DFT results

V5Mo7P4 (space group C2)
functional: r2SCAN meta-GGA
magnetic moment: 0.00 μB/atom

Tl2In2Te3 (space group R-3m)
functional: r²SCAN+rVV10
magnetic moment: 0.00 μB/atom

SrMg2WN4 (space group I-42m)
functional: r2SCAN meta-GGA
magnetic moment: 0.00 μB/atom

CsZnSb2 (space group P21/c)
functional: r2SCAN meta-GGA
density: 4.82 g/cm³
energy above competing phases: 26 meV/atom
cohesive energy: 2.18 eV/atom

Na3SCl (space group R3c)
functional: r²SCAN+rVV10
remark: without LO-TO splitting
highest zone-center phonon: 277 cm-1

YCu2Si2 (space group I4/mmm)
functional: r2SCAN meta-GGA
share of sunlight that a flat surface absorbs: 46 %
transmittance of daylight through a film 200 nm thick: 0.0 %
ratio of the second-greatest to the greatest of the three principal plasma energies: 1

CeCr2B6 (space group Immm)
functional: r2SCAN meta-GGA
shear modulus: 216.2 GPa
Young's modulus: 503 GPa

Sn2OF2 (space group C2/m)
functional: r²SCAN with independent particles and HSE06's gap, at long wavelengths
long-wave birefringence by independent particles: 0.158
long-wave refractive index by independent particles: 2.04

LiAlPo2 (space group P-4m2)
functional: the Wannier-Mott model (on r²SCAN's masses and permittivity)
radius of the exciton by the Wannier-Mott model: 44.8 Å
binding energy of the exciton by the Wannier-Mott model: 0.023 eV

Zn3BeTe4 (space group R3m)
functional: r²SCAN+rVV10 with independent particles and r²SCAN+rVV10's gap, where absorption reaches 1 per μm
photon energy at which absorption reaches 1 per μm: 2.28 eV

Sr2SiP4 (space group I-42d)
functional: r2SCAN meta-GGA
density: 3.24 g/cm³
energy above competing phases: -1 meV/atom
cohesive energy: 4.02 eV/atom

La2PI (space group R-3m)
functional: r²SCAN+rVV10
formation energy: -1.69 eV/atom

Hg(SCN)Cl (space group Pnma)
functional: r²SCAN, of the electrons alone, at long wavelengths
birefringence: 0.426
refractive index: 1.978

ScNbB4 (space group P6/mmm)
functional: r2SCAN meta-GGA
density: 5.30 g/cm³
energy above competing phases: -43 meV/atom
cohesive energy: 6.84 eV/atom
states at Fermi level: 0.12 per eV per atom

KCu2Hg4 (space group P4/mmm)
functional: r²SCAN+rVV10
density: 9.67 g/cm³
energy above competing phases: 242 meV/atom
cohesive energy: 1.65 eV/atom
states at Fermi level: 0.32 per eV per atom

La2GeBr2 (space group R-3m)
functional: r²SCAN+D4
formation energy: -1.75 eV/atom

Sr2Cd3O5 (space group R3m), start: r²SCAN
functional: G₀W₀@r²SCAN
least direct gap by G0W0 from r2SCAN: 2.16 eV
excess of the least direct gap over the band gap by G0W0 from r2SCAN: 0.00 eV

Zr3HgN (space group Pm-3m)
functional: GGA-PBEsol
density: 9.23 g/cm³
states at Fermi level: 0.82 per eV per atom

K2ZnGeSe4 (space group I-4)
functional: r²SCAN+rVV10
formation energy: -0.95 eV/atom

CsBaP (space group P4/nmm)
functional: HSE06 hybrid DFT
calculated least direct gap: 1.62 eV

Rb2KTaOS3 (space group Cm)
functional: DFT-LDA
magnetic moment: 0.00 μB/atom

PtBe (space group Pm-3m)
functional: r²SCAN+rVV10, from the Fermi surface
mean plasma frequency: 6.87 eV

TaO2(ClO2) (space group P21)
functional: r2SCAN meta-GGA
formation energy: -1.60 eV/atom

RbAu5P2 (space group R3m)
functional: r2SCAN meta-GGA
formation energy: -0.09 eV/atom